Computed values

When a neutral Te-on-Ga antisite defect in GaGe2SbTe5 (P3m1) (36-atom cell, from the pure elements) is calculated with rev-vdW-DF2, the defect formation energy is 0.58 eV.